DFT results

According to DFT (r2SCAN), a H interstitial (H(i)) in hexagonal La2O3 [P-3m1] has a distance from the H atom to its nearest neighbour, O (charge +1) of 0.98 Å and a distance from the H atom to its nearest neighbour, O (charge -1) of 2.56 Å.

According to r²SCAN+rVV10, an unsupported 6-cation-layer HfO2 (101) slab cleaved from the tetragonal P42/nmc phase (indexed with a = 3.6 Å, b = 3.6 Å, c = 5.2 Å, no adsorbates, Al-doped in the second cation layer, 2 Al on Hf sites and 1 O vacancy per 45 Å² cell) (remark: not checked against measurements; the doped film is only metastable) has a mean effective coordination number of Al of 5.1, a mean bond length of Al of 1.877 Å, a mean Bader charge of Al of 2.51 e, a shortest distance from Al to Al of 3.00 Å, a shortest distance from Al to O vacancy of 2.50 Å and a mean change in the bond vectors far from the dopants of 0.02 Å.

At the r²SCAN+rVV10 level, polar orthorhombic Hf0.5Zr0.5O2 (space group 29) with a cation-site Ti fraction of 6.25% (coherently strained (001) film, +2% biaxial, disorder represented by one Hf15Zr15Ti2O64 quasirandom cell, single ferroelectric domain, 1-axis long, 3-axis parallel to the fluorite-referenced polarization) (remark: not checked against measurements) shows an elastic constant C44 of 83 GPa, an elastic constant C55 of 60 GPa and an elastic constant C66 of 100 GPa.

At the PBEsol at r²SCAN's lattice level, the Al–H complex (Al(Zr)–H(i)) in monoclinic ZrO2 [P21/c] (charge 0, C1 symmetry, local vibrational mode: the 2nd highest of 2, a bend or wag of H across its bond to O) shows a harmonic wavenumber (72-site cell, one k-point) of 918 cm-1.

According to rev-vdW-DF2, an ordered monolayer of the phosphonic acid C6H7O3P (R-PO(OH)2 → RPO3* + H2, R = phenyl) on bare Mo(110) substrate (remark: not checked against measurements; a small difference, which magnifies errors) has a reaction energy per added molecule (on going from 3.58 to 4.09 per nm², negative if favourable) of -3.3 eV and a reaction energy per added molecule (on going from 4.09 to 4.77 per nm², negative if favourable) of -1.2 eV.

At the one-shot HSE06 on r²SCAN+rVV10 orbitals and geometries level, a free-standing Hf0.5Zr0.5O2 slab (parent phase: polar orthorhombic Pca21, orientation: (011), cation layers: 8) (Ps along c, interleaved Hf and Zr atomic layers, double-sided H2O adsorption, 2 per side per 37 Å² cell) (remark: the same calculation in r2SCAN+rVV10 missed its lab check; includes the effect of the field from its faces' net charge; it may have no barrier to the lower form; rough, as the bare film leaves this phase; only metastable) shows an energy change from the bare film (per H2O taken up, negative if favorable) of -1.049 eV.

At the hybrid DFT (HSE06) level, a (Al2Ga)≡N• dangling bond near the SiO2/polar Al0.25Ga0.75N interfaces (0.8 Å into the Al0.25Ga0.75N from interface 2, the N face, (000-1), of Al0.25Ga0.75N against SiO2, total charge +1, reaction: N-H + H on an anion → bare N + H2) (remark: one path at one site in one model; not checked against measurements) shows an energy of the initial state relative to the neutral dangling bond alone, H2 in the gas and a hole at the valence edge of Al0.25Ga0.75N of -5.07 eV.

According to r²SCAN ΔSCF on r²SCAN+rVV10 geometries, an In atom (bonded to 3 Ru of the surface) of reacted InCl3 (split into In (on Ru) and 3 × Cl (on Ru)) on Ru(0001) with a quarter monolayer of atomic oxygen adsorbed at hcp hollows in a (2×2) arrangement (adsorption density 0.99 nm⁻²) (remark: not checked against measurements; other products may be lower) has a core-level In 3d5/2 binding-energy shift (relative to In bonded to 3 Cl in gaseous InCl3, after adding the adsorbate-free surface's work function) of -4.14 eV, an initial-state part of the In 3d5/2 shift (relative to In bonded to 3 Cl in gaseous InCl3, after adding the adsorbate-free surface's work function) of -1.39 eV and a final-state (screening) part of the In 3d5/2 shift (relative to In bonded to 3 Cl in gaseous InCl3, after adding the adsorbate-free surface's work function) of -2.75 eV.

According to ωB97M-V with measured sublimation enthalpies and rev-vdW-DF2's formation energy of the solid, the reaction NiCp(NO)(g) + 5 SiH2Cl2(g) → NiSi2(s) + CpH(g) + 3 SiCl2(g) + 4 HCl(g) + NH3(g) + H2O(g) (remark: this method missed its lab check) has a reaction enthalpy at 298 K of 1.63 eV.

At the a collision-limit estimate on r²SCAN-D4//PBE0-D3(BJ) level, the gas-phase reaction Zr(MeCp)(OEt)3 → Zr(MeCp)(OEt)2 + OEt (remark: not checked against measurements) shows a log10 of an upper bound on the high-pressure rate constant in s⁻¹ (200 °C) of -26.3, a log10 of an upper bound on the high-pressure rate constant in s⁻¹ (300 °C) of -18.1 and a log10 of an upper bound on the high-pressure rate constant in s⁻¹ (400 °C) of -12.4.

At the B2GP-PLYP-D3(BJ)//ωB97X-D3(BJ) level, gaseous MnH(CO)3⁻ (doublet, anion of: tricarbonylhydridomanganese) shows an electronic energy of the quartet relative to the doublet of 0.80 eV.

According to DFT (r2SCAN), interstitial C in beta-Si3N4 [P63/m] (charge +2) (remark: such values missed their lab check) has an initial-state N 1s binding-energy shift from the perfect crystal (mean over 2 atoms 1.4 Å from the defect's centre) of 3.79 eV, an initial-state N 1s binding-energy shift from the perfect crystal (one atom 2.3 Å from the defect's centre, the lower in value of 2 sorts there) of 1.26 eV, an initial-state N 1s binding-energy shift from the perfect crystal (one atom 2.3 Å from the defect's centre, the higher in value of 2 sorts there) of 1.84 eV, an initial-state N 1s binding-energy shift from the perfect crystal (mean over 2 atoms 2.7 Å from the defect's centre) of 0.98 eV, an initial-state N 1s binding-energy shift from the perfect crystal (one atom 3.1 Å from the defect's centre) of 1.23 eV and an initial-state N 1s binding-energy shift from the perfect crystal (one atom 3.4 Å from the defect's centre) of 1.13 eV.

According to r²SCAN + Landauer transport, aluminum incorporated on the ruthenium sublattice at the Σ5 (210) symmetric tilt grain boundary about [001] in CsCl-type RuAl (solute coverage 0.84 atoms/nm²) (remark: this method missed its lab check on pure metals' clean boundaries; may not be converged) has a specific resistance added to the clean boundary's of 0.38 fΩ m², a specific resistance of 2.19 fΩ m², a mean electron reflection probability of 74.5 % and a Landauer conductance per area of 0.3405 ×10¹⁵ S/m².

According to r²SCAN on r²SCAN+rVV10 geometries, a Hf atom (bonded to 4 Cl, and to 2 O of the surface) of intact adsorbed HfCl4 on amorphous InGaZnO4 with 6.9 OH per nm² (coverage 0.86 per nm²) (remark: one small patch, and a learned potential made the glass; the surface is metastable, as it has a lower form; a bond of the surface opens) has a Bader charge of Hf (ground state) of 2.51 e, a Bader charge of Hf (with the core hole, counting its charge) of 2.54 e and an adsorbate's gain of Bader electrons with the core hole (which overstates the charge transfer) of 0.37.

At the transition-state theory on r²SCAN+rVV10 level, the reaction B-O + H2O → B-OH + H-O of one molecule with one B-O bond in borophosphosilicate glass with three B and two P to 14 Si (modelled as Si28B6P4O75) (at one 1.36 Å bond picked for a low transition state, with the attacked B bonded to 3 O, and the leaving O to 1 B and 1 Si at an angle of 160° to the bond) (remark: not checked against measurements; the glass is a bond-switching model; may be several orders of magnitude too high; no tunnelling or back reaction) shows a log10 of the rate constant in s⁻¹ (once the molecule is beside the bond, 25 °C) of 0.6 and a log10 of the rate per bond in s⁻¹ (in equilibrium with the gas at 1 bar, 25 °C) of 0.4.

According to r²SCAN + harmonic transition-state theory, F(i) diffusion in TaSi2 [P6222] (fast-diffusion direction, little anisotropy, HF/H2 atmosphere at 1 bar per gas, dilute-limit model excluding compound formation) (remark: not checked against measurements) has a log10 of the permeability in atoms/(m s) (100 °C) of -40.1, a log10 of the permeability in atoms/(m s) (400 °C) of -14.4 and a log10 of the permeability in atoms/(m s) (800 °C) of -2.3.

According to B2GP-PLYP-D3(BJ)//ωB97X-D3(BJ), the gas-phase ion-pair formation e⁻ + BMe(NEt2) → B(NEt2)⁺ + CH3⁻ + e⁻ (remark: not checked against measurements) has a thermochemical threshold energy at 0 K of 10.84 eV.

According to HISS, F on O's site in amorphous In-Zn oxide (In:Zn = 2:1) (remark: a learned potential made the glass; not checked against measurements; the sites that gave a value needn't be typical) has a standard deviation over sites of the reaction energy of filling the O vacancy (from ½F2, charge 0 when empty and +1 when filled, Fermi level at the conduction band minimum) of 0.69 eV.

At the scalar-relativistic LDA level, an isolated neutral Kr–W atom pair (lowest state found, head-on (180° c.m. scattering), c.m. energies) (remark: not checked against measurements) shows a distance of closest approach (at 300 eV) of 0.929 Å, a distance of closest approach (at 1000 eV) of 0.685 Å and a distance of closest approach (at 3000 eV) of 0.506 Å.

At the ωB97M-V//r²SCAN+rVV10 with a CCSD(T) cluster correction level, the etch step (*O)2Si(OH)2 + HCl(g) → (*O)SiCl(OH)2 + *OH (HCl breaking the Si-O back bond) on silanol-terminated alpha-quartz SiO2 (0001) surface, 9.7 OH nm⁻², all geminal (1.44 nm² surface cell) (remark: not checked against measurements) shows an adsorption energy before reaction (negative if bound) of -0.25 eV and a reaction energy (from the separated reactants to the product) of 1.06 eV.

At the LAK on r²SCAN geometries level, a Zn atom (neighbours O at 1.97, 1.98, 2.13 and 2.27 Å; nearest metal In at 3.04 Å; 2.03 Å from the defect) at an O vacancy (charge +1; the missing O was bonded to 3 In and 1 Zn; nearest metals Zn at 2.0 Å, In at 2.1 Å, In at 2.5 Å, In at 3.0 Å and Zn at 3.6 Å) in amorphous InGaZnO_x (In/Ga/Zn molar ratio 4/2/3) (remark: a learned potential made the glass; it may ionize in a larger cell; this form is never the stable one in HSE06) shows a net s spin on the atom (in its PAW sphere) of 0.024 electrons, a net p spin on the atom (in its PAW sphere) of 0.014 electrons and a net d spin on the atom (in its PAW sphere) of 0.003 electrons.

At the hybrid DFT (HSE06) level, a Sb dopant on an Al site (Sb(Al)) in corundum (Al2O3) (charge -3, spin 1/2, about C1 symmetry, nucleus: Sb with 3 O at 2.12 to 2.34 Å, part of the defect and with the most spin) (remark: this charge is never the stable one) shows a quadrupole coupling eQVzz/h of ¹²¹Sb of 1251 MHz, a field-gradient asymmetry η of 0.86, a net spin on the atom (in its Voronoi cell) of 0.412 electrons, a net s spin on the atom (in its PAW sphere) of -0.001 electrons, a net p spin on the atom (in its PAW sphere) of 0.316 electrons and a net d spin on the atom (in its PAW sphere) of 0.021 electrons.

According to ωB97M-V/SMD//B3LYP-D4, the breaking of the Si-N bond by HF2⁻(aq) in SiN_x modeled as the cluster Si(NH2)2F-NHSiH3 (microsolvated by 6 extra waters, 1 mol/L etchant, associative route) (remark: this method missed its lab check; the change with temperature is unreliable; probably overstates the barrier, as another protonated group would leave first; ωB97M-V's Si-N barriers are far below those from measured etch rates) has a Gibbs energy barrier at 80 °C (largest rise from the reactants or any minimum reached first) of 58.6 kJ/mol and a log10 of the Eyring rate per bond in s⁻¹ (80 °C, 1 mol/L of etchant) of 4.2.

At the transition-state theory on r²SCAN+rVV10 level, the reaction HfCl4 → HfCl3* + Cl* at a full inhibitor layer of acetylacetone (enol) (bound by Hacac → C5H7O2* + ½ H2; 3.4 per nm²) on pristine TiN(100) (supercell area 1.78 nm², p_gas = 10 Pa) (remark: not checked against measurements; from a constrained structure, not a true saddle; with estimated vibrations) shows a Arrhenius activation energy of the reaction from the adsorbed state (250 °C) of 0.60 eV, a log10 of the prefactor of the reaction from the adsorbed state in s⁻¹ (250 °C) of 11.6, a log10 of the rate constant of the reaction from the adsorbed state in s⁻¹ (250 °C) of 5.8, a log10 of the reverse rate constant in s⁻¹ (250 °C) of 9.7 and a log10 of the forward rate per site in s⁻¹, ignoring the reverse reaction (250 °C) of -3.9.

At the r²SCAN+rVV10//rev-vdW-DF2 level, the decomposition step of surface-bound cyclic CCCH2CH2CHCHCHCH2 to cyclic CCCH2CHCHCHCHCH2 plus adsorbed H on Al/Ir-terminated IrAl(110) (remark: not checked against measurements) shows a reaction energy (each species adsorbed separately) of -0.68 eV.

According to TASK on r²SCAN geometries, a 3C-SiC crystal (F-43m) with 1.5×10²¹ tin atoms per cubic centimeter incorporated on 3.12% of its carbon sites (periodic charge-neutral doping, pristine r2SCAN lattice constants, SOC not included) (remark: not checked against measurements) has a number of free carriers per dopant in the host's bands of 0.00.

At the DFT-PBEsol level, La,Ta-codoped polar orthorhombic Hf0.5Zr0.5O2 (Pca2₁) with 6.25% La and 6.25% Ta on the cation sites (coherently strained (001) film, -2% biaxial, disorder represented by one Hf14Zr14La2Ta2O64 quasirandom cell, single ferroelectric domain, 1-axis long, 3-axis parallel to the fluorite-referenced polarization) (remark: not checked against measurements) shows a piezoelectric constant d33,f of a clamped film (along its normal) of -2.58 pm/V.

According to r²SCAN+rVV10//rev-vdW-DF2, AlClI2 on Al/Co-terminated CoAl(110) (remark: the same calculation in rev-vdW-DF2 missed its lab check; an adsorbate has partly split; some starts fell apart, so it may be short-lived; the slab's lower magnetic state isn't used) has an adsorption energy (negative if bound) of -3.88 eV and a formation energy (against Al(s), HCl(g), HI(g) and H2(g)) of -6.80 eV.

According to ωB97M-V//ωB97X-D3(BJ), gaseous MnI(CO)2 (name: dicarbonyliodomanganese) (remark: not checked against measurements; spin-contaminated; probably a little low, as the bonds to iodine come out too short) has a vertical electron affinity of 1.26 eV and an anion vertical detachment energy of 2.21 eV.

According to ωB97X-D3(BJ), gaseous InH2(PH3)⁺ (singlet, cation of: dihydrido(phosphine)indium) has a Hirshfeld charge on the In atom of 0.70 e, a Hirshfeld charge on each lone H on the central In of -0.07 e and a Hirshfeld charge on the phosphine ligand of 0.43 e.

According to r²SCAN+rVV10, rutile TiO2 with 1 Sn for Ti in 8 formula units ((110) film clamped to the lattice of RuO2, space group C2/m) (remark: not checked against measurements) has an effective coordination number of Sn of 5.9, a largest displacement of Sn from its ideal site of 0.00 Å and a largest displacement of O from its ideal site of 0.09 Å.

At the rev-vdW-DF2 level, CCHCHCHCCHCHC on Rh(111) with 3.0 preadsorbed I atoms per nm² (surface cell area 1.01 nm²) (remark: this method missed its lab check on clean surfaces) shows a formation energy (against CH4(g) and H2(g)) of 8.22 eV and a change in adsorption energy from the clean surface (positive if weaker) of 0.81 eV.